Calculations on Mg2Ni12Si7 (P-6) with r²SCAN yield a mean atoms-in-molecules (AIM) basin volume for Mg of 5.6 Å³, a mean atoms-in-molecules (AIM) basin volume for Ni of 12.6 Å³ and a mean atoms-in-molecules (AIM) basin volume for Si of 13.0 Å³.
With r2SCAN+rVV10, we obtain for RaIF (P4/nmm) a mean atoms-in-molecules (AIM) basin volume for Ra of 29.0 Å³, a mean atoms-in-molecules (AIM) basin volume for I of 47.4 Å³ and a mean atoms-in-molecules (AIM) basin volume for F of 15.1 Å³.
Calculations on Sc3Zr (Pmm2) with r²SCAN yield a mean atoms-in-molecules (AIM) basin volume for Sc of 17.8 Å³ and a mean atoms-in-molecules (AIM) basin volume for Zr of 42.9 Å³.
With r²SCAN, we obtain for Y2Rh3AuGe4 (P-4m2) a mean atoms-in-molecules (AIM) basin volume for Y of 15.7 Å³, a mean atoms-in-molecules (AIM) basin volume for Rh of 20.3 Å³, a mean atoms-in-molecules (AIM) basin volume for Au of 22.0 Å³ and a mean atoms-in-molecules (AIM) basin volume for Ge of 16.5 Å³.
With r²SCAN, we obtain for LaRh2Al9 (P6/mmm) a mean atoms-in-molecules (AIM) basin volume for La of 26.1 Å³, a mean atoms-in-molecules (AIM) basin volume for Rh of 38.5 Å³ and a mean atoms-in-molecules (AIM) basin volume for Al of 13.1 Å³.
Calculations on C6H16Cl2N2O3 (P2_1) with r2SCAN+rVV10 yield a mean atoms-in-molecules (AIM) basin volume for C of 7.1 Å³, a mean atoms-in-molecules (AIM) basin volume for H of 4.6 Å³, a mean atoms-in-molecules (AIM) basin volume for O of 18.2 Å³, a mean atoms-in-molecules (AIM) basin volume for N of 12.9 Å³ and a mean atoms-in-molecules (AIM) basin volume for Cl of 35.4 Å³.
With r²SCAN, we obtain for ordered Au7Sb0.5As0.5 (Amm2) a mean atoms-in-molecules (AIM) basin volume for Au of 18.1 Å³, a mean atoms-in-molecules (AIM) basin volume for Sb of 18.6 Å³ and a mean atoms-in-molecules (AIM) basin volume for As of 17.4 Å³.
Calculations on Ho2Mo2C3 (C2/m) with r²SCAN yield a mean atoms-in-molecules (AIM) basin volume for Ho of 15.1 Å³, a mean atoms-in-molecules (AIM) basin volume for Mo of 16.5 Å³ and a mean atoms-in-molecules (AIM) basin volume for C of 13.0 Å³.
Calculations on ZrNi2Ir (P4/mmm) with r²SCAN yield a mean atoms-in-molecules (AIM) basin volume for Zr of 11.6 Å³, a mean atoms-in-molecules (AIM) basin volume for Ni of 12.3 Å³ and a mean atoms-in-molecules (AIM) basin volume for Ir of 19.1 Å³.
Calculations on PtAu2F6 (P2_1/c) with r2SCAN+rVV10 yield a mean atoms-in-molecules (AIM) basin volume for Pt of 12.2 Å³, a mean atoms-in-molecules (AIM) basin volume for Au of 20.8 Å³ and a mean atoms-in-molecules (AIM) basin volume for F of 12.3 Å³.
Calculations on LaMgCuGa2 (I-4m2) with r²SCAN yield a mean atoms-in-molecules (AIM) basin volume for La of 23.7 Å³, a mean atoms-in-molecules (AIM) basin volume for Mg of 6.7 Å³, a mean atoms-in-molecules (AIM) basin volume for Cu of 20.1 Å³ and a mean atoms-in-molecules (AIM) basin volume for Ga of 25.9 Å³.
With r2SCAN+rVV10, we obtain for RbBaPaSe4 (I4mm) a mean atoms-in-molecules (AIM) basin volume for Rb of 29.6 Å³, a mean atoms-in-molecules (AIM) basin volume for Ba of 31.6 Å³, a mean atoms-in-molecules (AIM) basin volume for Pa of 19.3 Å³ and a mean atoms-in-molecules (AIM) basin volume for Se of 41.0 Å³.
Calculations on CeHfGe2O8 (I-4m2) with r²SCAN yield a mean atoms-in-molecules (AIM) basin volume for Ce of 14.3 Å³, a mean atoms-in-molecules (AIM) basin volume for Hf of 9.8 Å³, a mean atoms-in-molecules (AIM) basin volume for Ge of 8.0 Å³ and a mean atoms-in-molecules (AIM) basin volume for O of 13.8 Å³.
Calculations on Ba3Ta2S7 (I4/mmm) with r2SCAN+rVV10 yield a mean atoms-in-molecules (AIM) basin volume for Ba of 26.3 Å³, a mean atoms-in-molecules (AIM) basin volume for Ta of 12.2 Å³ and a mean atoms-in-molecules (AIM) basin volume for S of 27.1 Å³.
With r2SCAN+rVV10, we obtain for C7H7N2NdO8 (P-1) a mean atoms-in-molecules (AIM) basin volume for Nd of 15.7 Å³, a mean atoms-in-molecules (AIM) basin volume for C of 7.5 Å³, a mean atoms-in-molecules (AIM) basin volume for O of 15.7 Å³, a mean atoms-in-molecules (AIM) basin volume for N of 13.9 Å³ and a mean atoms-in-molecules (AIM) basin volume for H of 3.6 Å³.
With r2SCAN+rVV10, we obtain for KAgBr4 (C2/c) a mean atoms-in-molecules (AIM) basin volume for K of 22.1 Å³, a mean atoms-in-molecules (AIM) basin volume for Ag of 19.1 Å³ and a mean atoms-in-molecules (AIM) basin volume for Br of 35.8 Å³.
Calculations on RbMnAuS2 (Cmme) with r2SCAN+rVV10 yield a mean atoms-in-molecules (AIM) basin volume for Rb of 27.1 Å³, a mean atoms-in-molecules (AIM) basin volume for Mn of 12.5 Å³, a mean atoms-in-molecules (AIM) basin volume for Au of 24.3 Å³ and a mean atoms-in-molecules (AIM) basin volume for S of 27.8 Å³.
Calculations on SrPd6As4 (P-6m2) with r²SCAN yield a mean atoms-in-molecules (AIM) basin volume for Sr of 17.1 Å³, a mean atoms-in-molecules (AIM) basin volume for Pd of 17.1 Å³ and a mean atoms-in-molecules (AIM) basin volume for As of 17.6 Å³.
Calculations on rubidium permanganate (RbMnO4) (Pnma) with r²SCAN yield a mean atoms-in-molecules (AIM) basin volume for Rb of 24.9 Å³, a mean atoms-in-molecules (AIM) basin volume for Mn of 7.1 Å³ and a mean atoms-in-molecules (AIM) basin volume for O of 17.6 Å³.
Calculations on Ag5AuF6 (C2/m) with r²SCAN yield a mean atoms-in-molecules (AIM) basin volume for Ag of 17.5 Å³, a mean atoms-in-molecules (AIM) basin volume for Au of 20.1 Å³ and a mean atoms-in-molecules (AIM) basin volume for F of 11.9 Å³.
Calculations on Y12Ni6Pd (Im-3) with r²SCAN yield a mean atoms-in-molecules (AIM) basin volume for Y of 20.0 Å³, a mean atoms-in-molecules (AIM) basin volume for Ni of 25.4 Å³ and a mean atoms-in-molecules (AIM) basin volume for Pd of 42.2 Å³.
Calculations on Ti6Pb2O (P-3m1) with r²SCAN yield a mean atoms-in-molecules (AIM) basin volume for Ti of 13.4 Å³, a mean atoms-in-molecules (AIM) basin volume for Pb of 29.5 Å³ and a mean atoms-in-molecules (AIM) basin volume for O of 10.1 Å³.
Calculations on Ti3NbN4 (Pm-3m) with r²SCAN yield a mean atoms-in-molecules (AIM) basin volume for Ti of 7.9 Å³, a mean atoms-in-molecules (AIM) basin volume for Nb of 10.3 Å³ and a mean atoms-in-molecules (AIM) basin volume for N of 11.2 Å³.
Calculations on MnF3·3H2O (P2_1/c) with r2SCAN+U+rVV10 yield a mean atoms-in-molecules (AIM) basin volume for Mn of 7.7 Å³, a mean atoms-in-molecules (AIM) basin volume for O of 18.3 Å³, a mean atoms-in-molecules (AIM) basin volume for H of 1.6 Å³ and a mean atoms-in-molecules (AIM) basin volume for F of 15.6 Å³.
Calculations on Nb2NiSi2 (Immm) with r²SCAN yield a mean atoms-in-molecules (AIM) basin volume for Nb of 14.3 Å³, a mean atoms-in-molecules (AIM) basin volume for Ni of 13.3 Å³ and a mean atoms-in-molecules (AIM) basin volume for Si of 14.4 Å³.
Calculations on SrMg2PtGa (I4mm) with r²SCAN yield a mean atoms-in-molecules (AIM) basin volume for Sr of 19.9 Å³, a mean atoms-in-molecules (AIM) basin volume for Mg of 8.1 Å³, a mean atoms-in-molecules (AIM) basin volume for Pt of 42.2 Å³ and a mean atoms-in-molecules (AIM) basin volume for Ga of 36.5 Å³.
With r²SCAN, we obtain for Y2ZrAs3 (I4/mmm) a mean atoms-in-molecules (AIM) basin volume for Y of 15.1 Å³, a mean atoms-in-molecules (AIM) basin volume for Zr of 15.5 Å³ and a mean atoms-in-molecules (AIM) basin volume for As of 30.8 Å³.
Calculations on MnFeTe2 (P-4m2) with r2SCAN+rVV10 yield a mean atoms-in-molecules (AIM) basin volume for Mn of 14.2 Å³, a mean atoms-in-molecules (AIM) basin volume for Fe of 14.9 Å³ and a mean atoms-in-molecules (AIM) basin volume for Te of 38.8 Å³.
With r²SCAN, we obtain for IrZn3 (I4/mmm) a mean atoms-in-molecules (AIM) basin volume for Ir of 19.8 Å³ and a mean atoms-in-molecules (AIM) basin volume for Zn of 11.5 Å³.
Calculations on VMnCoGa (P-43m) with r²SCAN yield a mean atoms-in-molecules (AIM) basin volume for V of 10.3 Å³, a mean atoms-in-molecules (AIM) basin volume for Mn of 12.7 Å³, a mean atoms-in-molecules (AIM) basin volume for Co of 12.9 Å³ and a mean atoms-in-molecules (AIM) basin volume for Ga of 13.2 Å³.
Calculations on YAg6Si2 (P4/mmm) with r²SCAN yield a mean atoms-in-molecules (AIM) basin volume for Y of 16.0 Å³, a mean atoms-in-molecules (AIM) basin volume for Ag of 18.1 Å³ and a mean atoms-in-molecules (AIM) basin volume for Si of 18.5 Å³.
With r²SCAN, we obtain for Mg3PdCu (Cmcm) a mean atoms-in-molecules (AIM) basin volume for Mg of 7.6 Å³, a mean atoms-in-molecules (AIM) basin volume for Pd of 35.2 Å³ and a mean atoms-in-molecules (AIM) basin volume for Cu of 26.1 Å³.